First-principles data

| formula | symmetry | system | method | result |
|---|---|---|---|---|
| CaLa2Si2 | P4/mbm | Zn substituting for Si, 1 in 12 | HSE06 | average DOS within approximately ±0.4 eV of the Fermi level 0.408 states/eV per atom |
| Co3Cu2 | Cm | Zn substituting for Cu (next to 10 Co and 2 Cu), 1 in 12 | r2SCAN | average DOS within approximately ±0.4 eV of the Fermi level 0.740 states/eV per atom; electron spin polarization in an energy window around E$_{F}$ -63.52 %; total spin magnetic moment of the cell 32.95 μB; largest on-site spin moment 1.953 μB |
| RuRh$_{7}$ | Fm$\bar{3}$m, cubic | neutral rhodium-site vacancy (next to 12 Rh), 32-atom simulation cell | BLYP | average DOS within approximately ±0.4 eV of the Fermi level 1.377 states/eV per atom |
| Hf$_{2}$TaS$_{5}$Te | P1, triclinic | - | HSE06+D3(BJ) | average DOS within approximately ±0.4 eV of the Fermi level 0.274 states/eV per atom |